Simulation summary

1. fivefold-coordinated site on GaF3(01-12), reaction Ga* + 3 F* + 2 Sn(acac)2(g) → Ga vacancy + GaF(acac)2(g) + 2 SnF(acac)(g) at a top Ga atom (originally bonded to 5 F), cell area 2.01 nm²: ωB97M-V//r2SCAN+rVV10 (remark: r2SCAN+rVV10 missed its lab check on which materials etch) overall reaction energy, normalised to the number of atoms removed 3.07 eV
2. C-substituted InAs (F-43m, 3.7% C occupancy on the As site, 6.6×10²⁰ cm⁻³), neutral dopants in a periodic supercell, lattice constants fixed at the undoped r2SCAN+rVV10 values, without SOC: HSE06 on r2SCAN geometries (remark: not checked against measurements) Fermi level depth below the valence band maximum (undoped host, rigid-band approximation, same hole concentration) 0.212 eV, N(EF) of the undoped host with rigid bands at the same hole concentration 4.8e+21 per eV per cm³
3. a-HfO2 with a surface OH coverage of 6.7 per nm², reaction O-H* + HfI4 → O-HfI3* + HI at a full inhibitor layer of ethanol (bound by EtOH + OH* → C2H5O* + H2O; 5.9 per nm²), less one molecule per cell,, supercell area of 1.19 nm²: optB88-vdW//r2SCAN+rVV10 (remark: not checked against measurements; one patch of a glass that a learned potential made) overall reaction energy, separated reactants to separated products 0.50 eV
4. α-quartz O2Si (P3_221, #154), (Li_i + C_O) complex, charge state -1, C1 symmetry: PBEsol at r2SCAN's lattice average distance between the defect C atom and 3 neighboring Si atoms 1.766 Å
5. bare Ru(0001) surface, reaction Ru(EtCp)2 → C14H17Ru* + H* (by C-H scission; Ru(EtCp)2 = bis(ethylcyclopentadienyl)ruthenium) at a full inhibitor layer of 1-hexyne (bound by BuCCH → C6H9* + ½ H2; 6.3 per nm²), surface cell area 1.57 nm², p = 10 Pa: transition-state theory on optB88-vdW//r2SCAN+rVV10 (remark: not checked against measurements; a surface atom is drawn up, over an unknown barrier; from a constrained structure, not a true saddle; with estimated vibrations) Ea(from adsorbed state, 250 °C) in the Arrhenius rate law 5.06 eV, log10 of the rate constant from the adsorbed state in s⁻¹ at 250 °C -35.9, log10 of the fraction of impinging molecules that react at 250 °C -47.7
6. beta-N4Si3 (P6_3/m, #176), point defect Mn_Si, charge -1, spin 2, about Cs symmetry, nucleus: Si with 4 N at 1.70 to 1.74 Å, 2.99 Å from the atom with the most spin: HSE06 (remark: the isotropic part lacks core polarization) isotropic part of the ²⁹Si hyperfine tensor -4.69 MHz, ²⁹Si dipolar hyperfine coupling T (A∥ = a_iso + 2T) -0.79 MHz
7. amorphous multicomponent oxide with In, Ga and Zn cations in a mole ratio of 3:1:2, O atom (bonded to 2 In and 2 Zn; 3.66 Å from the defect) at an O vacancy (charge +2; the missing O was bonded to 1 In, 2 Ga and 1 Zn; nearest metals Zn at 2.0 Å, In at 2.1 Å, Ga at 2.2 Å, Ga at 2.3 Å and In at 3.7 Å): r2SCAN (remark: such values missed their lab check; a learned potential made the glass; includes a lasting rearrangement of the glass; the sign means little, as η is near 1) ¹⁷O quadrupolar coupling constant C_Q 2.30 MHz, EFG asymmetry parameter η 0.99
8. clean 2×1-reconstructed Si(001) surface, band of the twist of SiH2 bonded to C and Si (one mode per cell) at the reacting site after the step Si2H6(g) → Si2H5* + H* (at the two atoms of one dimer (bare Si and bare C)), simulation cell of 2.4 nm²: r2SCAN+rVV10 (remark: not checked against measurements; this method's intensities are noisy on Si and Ge, and weak ones by twofold or more; the product may have lower forms) IR intensity per cell from the dynamic dipole normal to the surface 0.5 km/mol
9. Ca + Bi system (two neutral atoms in free space), lowest electronic state found, classical scattering, repulsive part of the potential, vs. center-of-mass energy: scalar-relativistic PBE0 (remark: not checked against measurements) momentum-transfer cross section at 100 eV 5.20 Å², momentum-transfer cross section at 300 eV 3.11 Å², momentum-transfer cross section at 1000 eV 1.64 Å², momentum-transfer cross section at 3000 eV 0.848 Å²
10. gas-phase reaction CHCCHCHCCH → CHCCHCHCC + H: rev-vdW-DF2//PBE0-D3(BJ) (remark: not checked against measurements) reaction enthalpy at 298 K 516.9 kJ/mol
11. Mo(111) with adsorbed CO2: r2SCAN+rVV10//rev-vdW-DF2 (remark: the same calculation in rev-vdW-DF2 missed its lab check) chemisorption or physisorption energy (negative if bound) -2.23 eV, ΔE_form with H2O, CH4 and H2 gases as the energy reference 0.09 eV
12. bare TiN(100), reaction Ru(tmm)(CO)3 → Ru(tmm)(CO)2* + CO* (Ru(tmm)(CO)3 = tricarbonyl(trimethylenemethane)ruthenium) at a full inhibitor layer of acetic acid (bound by AcOH → C2H3O2* + ½ H2; 5.6 per nm²), 1.78 nm² cell, gas at 10 Pa: transition-state theory on r2SCAN+rVV10 (remark: not checked against measurements; from a constrained structure, not a true saddle; its electronic state is in doubt; with estimated vibrations) Ea(from adsorbed state, 250 °C) in the Arrhenius rate law 3.24 eV, log10 of the pre-exponential factor for the reaction from the adsorbed state in s⁻¹ at 250 °C 11.3, log10 of the rate constant from the adsorbed state in s⁻¹ at 250 °C -19.9, log10 of the fraction of impinging molecules that react at 250 °C -33.9
13. fragmentation of adsorbed SiHOH into OH and SiH adspecies on Si-terminated Mo3Si(110): optB88-vdW//rev-vdW-DF2 (remark: the same calculation in rev-vdW-DF2 missed its lab check) activation energy from the adsorbed reactant 0.46 eV
14. gas-phase reaction Zn(NEtMe)2 → Zn(NEtMe) + NEtMe: a collision-limit estimate on r2SCAN-D4//PBE0-D3(BJ) (remark: not checked against measurements) log10(k∞,max/s⁻¹) at 200 °C -9.7, log10(k∞,max/s⁻¹) at 300 °C -4.5, log10(k∞,max/s⁻¹) at 400 °C -0.7
15. N occupying the oxygen site in underdense a-InGaZnO4 (ρ = 4.75 g cm⁻³): DD-PBE0 (remark: a learned potential made the glass; not checked against measurements, and a related check on crystals missed) standard deviation over sites of the reaction energy for filling the O vacancy from ½N2 (charge 0 when empty, -1 when filled, Fermi level at the CBM) 0.63 eV
16. amorphous In-Ga-Zn oxide (In:Ga:Zn = 2:1:3), O atom (bonded to 2 In and 1 Ga; 3.93 Å from the defect) at interstitial H (charge -1; as a hydroxyl; nearest metals In at 2.5 Å, Zn at 2.7 Å, In at 2.8 Å, In at 2.8 Å and In at 3.1 Å): r2SCAN (remark: such values missed their lab check; a learned potential made the glass; it may ionize in a larger cell; metals trap two of the electrons, and in HSE06 such forms are almost never as stable as charge +1; includes a lasting rearrangement of the glass) ¹⁷O quadrupolar coupling constant C_Q 5.46 MHz, EFG asymmetry parameter η 0.38
17. reaction CO* → C* + O* on Ir(111) precovered with 3.9 CH per nm², A = 1.03 nm²: rev-vdW-DF2 (remark: not checked against measurements) reaction energy relative to isolated adsorbed species, without coadsorbate interactions 1.67 eV
18. polar orthorhombic (Pca21) ZrO2 with Ni on 6.25% of the cation sites and compensating vacancies on 3.12% of the O sites, stress-free, one quasi-random Zr30Ni2O62 cell, single domain, axis 1 the long one and 3 along the polarization as counted from fluorite: r2SCAN (remark: not checked against measurements) 33 component of the piezoelectric stress tensor e -0.78 C/m², 31 component of the piezoelectric stress tensor e -0.95 C/m², 32 component of the piezoelectric stress tensor e -1.44 C/m², 15 component of the piezoelectric stress tensor e -0.10 C/m², 24 component of the piezoelectric stress tensor e 0.78 C/m²
19. surface reaction BHOCH(CH2N(CH3)2)(CH3)(ads) → BOCH(CH2N(CH3)2)(CH3)(ads) + H(ads) on Cu(111): optB88-vdW//rev-vdW-DF2 (remark: the same calculation in rev-vdW-DF2 missed its lab check) activation energy from the adsorbed reactant 0.45 eV
20. Ti2AlC (P63/mmc), interstitial O, most stable site, O next to 3 Al and 2 Ti, O taken from H2O with release of H2: RPBE on rescaled r2SCAN geometries (remark: not checked against measurements) solution energy E_sol excluding zero-point energy -0.92 eV, impurity solution energy after r2SCAN zero-point correction -1.14 eV
21. the gas-phase dissociative ionization e⁻ + PdO → Pd + O⁺ + 2 e⁻: PBE0-D3(BJ)//ωB97X-D3(BJ) (remark: not checked against measurements) thermochemical reaction threshold ΔE(0 K) 16.23 eV
22. reaction Ru(acac)(CO)* → Ru(acac)* + CO* on Ru/Si-terminated CsCl-type RuSi(110), acac: acetylacetonate: rev-vdW-DF2 (remark: this method missed its lab check) activation energy from the adsorbed reactant 0.90 eV
23. gaseous ZrOF2, name: difluorooxozirconium: ωB97X-D3(BJ) Hirshfeld charge on Zr 1.10 e, Hirshfeld charge on O -0.48 e, Hirshfeld (stockholder) charge of each F atom -0.31 e
24. Al(C2H5)3* + TiBr4* -> Al(C2H5)3Br* + TiBr3* on γ-TiAl(110) with Al termination: rev-vdW-DF2 (remark: the saddle is only one stage's, and another may be higher; DFT didn't follow the whole path) breaking Ti-Br bond distance at the TS 3.40 Å, Al-Br separation at the saddle point for the nascent bond 2.77 Å, imaginary frequency of the transition state (magnitude, rigid slab) 47 1/cm, transition-state net Bader charge of the adsorbate -1.78 e, ΔZPE‡ (forward) -0.02 eV